According to r²SCAN+rVV10, a C atom (in C11H19O2; bonded to 3 H and C; one of 6 alike) of reacted 2,2,6,6-tetramethyl-3,5-heptanedione (enol) (split into C11H19O2 (on Hf) and H (on O)) on surface-hydroxylated m-HfO2(-111) (2.3 OH_t and 2.3 OH_br per nm²) (0.57 nm⁻² coverage) (remark: other products may be lower) has an interatomic distance between bonded C and H atoms of 1.09 Å, a r(C-C) of 1.53 Å and a perpendicular height above the outermost heavy atom of the adsorbate-free substrate of 2.0 Å.
At the r²SCAN+rVV10 level, a C atom (in C8H20N2Si; bonded to H, N and C, and to 3 Mo of the surface) of reacted SiH2(NEt2)2 (split into C8H21N2Si (on Mo) and H (on Mo)) on clean Mo(110) surface (0.65 nm⁻² coverage) (remark: other products may be lower) shows an interatomic distance between bonded C and H atoms of 1.13 Å, an interatomic distance between bonded C and N atoms of 1.48 Å, a r(C-C) of 1.53 Å, a d_min(C_ads–Mo_surf) of 2.46 Å, a maximum C–Mo bond distance to the substrate of 2.57 Å and a perpendicular height above the outermost heavy atom of the adsorbate-free substrate of 2.0 Å.
According to r²SCAN+rVV10, a C atom (bonded to H, 2 C and Mg, and to Ta of the surface; C-C 1.42 to 1.43 Å, C-Mg 2.38 Å, C-surface Ta 2.81 Å) of intact adsorbed MgCp2 on adsorbate-free cubic-phase TaN(100) with structural distortion (0.65 nm⁻² coverage) (remark: the thin slab distorts; the surface is metastable, as it has a lower form; partly dissociated, with a bond stretched by over 18%) has an interatomic distance between bonded C and H atoms of 1.09 Å and a perpendicular height above the outermost heavy atom of the adsorbate-free substrate of 2.1 Å.
At the r²SCAN+rVV10 level, a C atom (in C6H5CoO; bonded to H, 2 C and Co; one of 3 alike) of the adsorbed product of the step CoCp(CO)2 → Co(C5H5)(CO)* + CO* on clean Cu(110) surface (0.93 nm⁻² coverage) (remark: the product may have lower forms) shows an interatomic distance between bonded C and H atoms of 1.08 Å, a r(C-C) of 1.42 Å, an interatomic distance between bonded C and Co atoms of 2.09 Å and a perpendicular height above the outermost heavy atom of the adsorbate-free substrate of 3.0 Å.
According to r²SCAN+rVV10, a C atom (bonded to H and 2 C; one of 9 alike) of intact adsorbed Mo(C6H6)2 on O(2×2)/Ru(0001) surface with hcp-site O at 1/4 ML coverage (0.99 nm⁻² coverage) (remark: partly dissociated, with a bond stretched by over 18%; at best metastable, as a reacted form is lower; a bond of the surface opens) has an interatomic distance between bonded C and H atoms of 1.08 Å, a shortest C–C bond length of 1.37 Å, a length of the longest carbon–carbon bond of 1.42 Å and a perpendicular height above the outermost heavy atom of the adsorbate-free substrate of 3.4 Å.
According to r²SCAN+rVV10, a C atom (in C2H5Al; bonded to 2 H, C and Al) of the adsorbed product of the step O-H* + O-AlEt2* → (O)2AlEt* + C2H6 (earlier: AlEt3 monomer binds at O-H and loses Et as C2H6) on amorphous InGaZnO4 with a surface OH density of 6.9 nm⁻² (0.86 nm⁻² coverage) (remark: one small patch, and a learned potential made the glass; the surface is metastable, as it has a lower form; the product may have lower forms) has an interatomic distance between bonded C and H atoms of 1.10 Å, a r(C-C) of 1.54 Å, an interatomic distance between bonded C and Al atoms of 1.97 Å and a perpendicular height above the outermost heavy atom of the adsorbate-free substrate of 1.1 Å.
At the r²SCAN+rVV10 level, a C atom (bonded to 3 H and O; one of 4 alike) of intact adsorbed Hf(OMe)4 on (111) surface of TiN with a full NH overlayer where the next nitrogen layer would lie (1.08 nm⁻² coverage) (remark: an idealized termination) shows an interatomic distance between bonded C and H atoms of 1.10 Å, an interatomic distance between bonded C and O atoms of 1.40 Å and a perpendicular height above the outermost heavy atom of the adsorbate-free substrate of 3.7 Å.
According to r²SCAN+rVV10, a C atom (in C3H7Si; bonded to 3 H and Si) of reacted SiMe3Cl (split into C3H7Si (on Ti), 2 × H (on Ti) and Cl (on Ti)) on clean Ti(0001) surface (0.84 nm⁻² coverage) (remark: other products may be lower) has an interatomic distance between bonded C and H atoms of 1.09 Å, an interatomic distance between bonded C and Si atoms of 1.88 Å and a perpendicular height above the outermost heavy atom of the adsorbate-free substrate of 3.7 Å.
According to r²SCAN+rVV10, a C atom (in a molecule with no bond to the surface; bonded to H, 2 C and Hf; one of 10 alike) of intact adsorbed HfCp2Me2 on α-cristobalite SiO2(101) slab with single (Q3) silanols at a coverage of 4.9 nm⁻² (0.61 nm⁻² coverage) has an interatomic distance between bonded C and H atoms of 1.08 Å, a r(C-C) of 1.41 Å, an interatomic distance between bonded C and Hf atoms of 2.52 Å and a perpendicular height above the outermost heavy atom of the adsorbate-free substrate of 1.5 Å.
According to r²SCAN+rVV10, a C atom (bonded to 3 H and C) of intact adsorbed butanal on clean Co(0001) surface (1.19 nm⁻² coverage) has an interatomic distance between bonded C and H atoms of 1.09 Å, a r(C-C) of 1.52 Å and a perpendicular height above the outermost heavy atom of the adsorbate-free substrate of 4.9 Å.
At the r²SCAN+rVV10 level, a C atom (bonded to 2 H, C and Zn, and to Zr of the surface) of intact adsorbed ZnEt2 on hydroxylated (-111) surface of monoclinic ZrO2 with 4.5 bridging OH groups per nm² (0.75 nm⁻² coverage) (remark: a bond of the surface opens) shows an interatomic distance between bonded C and H atoms of 1.10 Å, a r(C-C) of 1.53 Å, an interatomic distance between bonded C and Zn atoms of 2.06 Å, a carbon–zirconium bond distance to the surface of 2.70 Å and a perpendicular height above the outermost heavy atom of the adsorbate-free substrate of 1.4 Å.
According to r²SCAN+rVV10, a C atom (bonded to 3 H and O; one of 4 alike) of intact adsorbed Ti(OMe)4 on β-Si3N4 (0001) facet functionalized with NH2 at 6.0/nm² and NH at 6.0/nm² (0.67 nm⁻² coverage) has an interatomic distance between bonded C and H atoms of 1.10 Å, an interatomic distance between bonded C and O atoms of 1.40 Å and a perpendicular height above the outermost heavy atom of the adsorbate-free substrate of 3.5 Å.
According to r²SCAN+rVV10, a C atom (in CH3; bonded to 3 H, and to Si of the surface) of reacted SiMe3(NMe2) (split into C4H12NSi (on C and Si) and CH3 (on Si)) on bare 4H-SiC(11-20) (coverage 0.93 per nm²) (remark: other products may be lower) has an interatomic distance between bonded C and H atoms of 1.09 Å, a carbon–silicon bond distance to the surface of 1.88 Å and a perpendicular height above the outermost heavy atom of the adsorbate-free substrate of 1.7 Å.
According to r²SCAN+rVV10, a surface C atom (bonded to H and 3 C; 0.1 Å above the adsorbate-free surface's top heavy atom) beside reacted EtOH (split into C2H5O (on C) and H (on C)) on bare diamond(100), with symmetric dimers (2×1) (coverage 0.99 per nm²) (remark: other products may be lower) has an interatomic distance between bonded C and H atoms of 1.09 Å, a shortest C–C bond length of 1.53 Å and a length of the longest carbon–carbon bond of 1.63 Å.
At the r²SCAN+rVV10 level, a C atom (bonded to 3 H and N; one of 6 alike) of intact adsorbed HfCp(NMe2)3 on bare NiSi(010), in the setting Pnma, whose b is the shortest axis (coverage 0.44 per nm²) (remark: the thin slab distorts; the surface is metastable, as it has a lower form) shows an interatomic distance between bonded C and H atoms of 1.10 Å, an interatomic distance between bonded C and N atoms of 1.45 Å and a perpendicular height above the outermost heavy atom of the adsorbate-free substrate of 3.2 Å.
According to r²SCAN+rVV10, a C atom (in CH3; bonded to 3 H, and to Al of the surface; one of 2 alike) of the adsorbed product of the step AlMe2* → AlMe* + Me* (earlier: AlMe3 monomer dissociates at its bond to Me) on bare Al(111) (coverage 0.91 per nm²) (remark: the product may have lower forms) has an interatomic distance between bonded C and H atoms of 1.09 Å, a carbon–aluminum bond distance to the surface of 2.01 Å and a perpendicular height above the outermost heavy atom of the adsorbate-free substrate of 2.6 Å.
At the r²SCAN+rVV10 level, a C atom (in C5H5; bonded to H and 2 C, and to W of the surface; C-C 1.47 to 1.48 Å, C-surface W 2.36 Å; one of 2 alike) of the adsorbed product of the step CoCp2 → Co(C5H5)* + C5H5* on clean W(110) surface (0.88 nm⁻² coverage) (remark: the product may have lower forms) shows an interatomic distance between bonded C and H atoms of 1.08 Å and a perpendicular height above the outermost heavy atom of the adsorbate-free substrate of 2.1 Å.
At the r²SCAN+rVV10 level, a surface C atom (bonded to 3 H, and to N of the adsorbate; 2.3 Å above the adsorbate-free surface's top heavy atom) beside reacted N2O (turned into CH3N2O (with CH3 from the slab, on Si)) on Si(111), with one CH3 on each top Si atom (coverage 0.87 per nm²) (remark: other products may be lower) shows an interatomic distance between bonded C and H atoms of 1.09 Å and a r(C_surf–N_ads) of 1.46 Å.
At the r²SCAN+rVV10 level, a C atom (bonded to 3 H and C; one of 3 alike) of intact adsorbed Ta(NtBu)(NMe2)3 on hydroxyl-terminated α-Al2O3(0001) at a bridging OH coverage of 15.3 nm⁻² (0.73 nm⁻² coverage) shows an interatomic distance between bonded C and H atoms of 1.09 Å, a r(C-C) of 1.53 Å and a perpendicular height above the outermost heavy atom of the adsorbate-free substrate of 5.0 Å.
At the r²SCAN+rVV10 level, a C atom (in C9H17N2Zr; bonded to H, 2 C and Zr; one of 5 alike) of the adsorbed product of the step Ge-H* + ZrCp(NMe2)3 → Ge-Zr(C5H5)(NMe2)2* + HNMe2 on Ge(100)-(2×1), with one H on each dimer atom (coverage 0.78 per nm²) (remark: the product may have lower forms) shows an interatomic distance between bonded C and H atoms of 1.08 Å, a shortest C–C bond length of 1.41 Å, a length of the longest carbon–carbon bond of 1.42 Å, an interatomic distance between bonded C and Zr atoms of 2.52 Å and a perpendicular height above the outermost heavy atom of the adsorbate-free substrate of 3.8 Å.
According to r²SCAN+rVV10, a C atom (in C2H5N; bonded to 3 H and N) of the adsorbed product of the step NMe2* → MeN=CH2* + H* (earlier: NMe2 is adsorbed alone) on clean Ir(111) surface (0.98 nm⁻² coverage) (remark: the product may have lower forms) has an interatomic distance between bonded C and H atoms of 1.09 Å, an interatomic distance between bonded C and N atoms of 1.46 Å and a perpendicular height above the outermost heavy atom of the adsorbate-free substrate of 2.9 Å.
At the r²SCAN+rVV10 level, a C atom (in CH3Al; bonded to 3 H and Al) of the adsorbed product of the step AlMe2* → AlMe* + Me* (earlier: AlMe3 monomer dissociates at its bond to Me) on clean Ta(110) surface (0.81 nm⁻² coverage) (remark: the product may have lower forms) shows an interatomic distance between bonded C and H atoms of 1.09 Å, an interatomic distance between bonded C and Al atoms of 1.96 Å and a perpendicular height above the outermost heavy atom of the adsorbate-free substrate of 4.1 Å.
According to r²SCAN+rVV10, a C atom (in C2H6Ga; bonded to 3 H and Ga; C-Ga 1.95 Å) of the adsorbed product of the step O-H* + GaMe3 → O-GaMe2* + CH4 on hydroxyl-terminated bixbyite In2O3(111) with 3.4 bridging OH groups per square nanometer (0.56 nm⁻² coverage) (remark: the product may have lower forms) has an interatomic distance between bonded C and H atoms of 1.09 Å and a perpendicular height above the outermost heavy atom of the adsorbate-free substrate of 2.1 Å.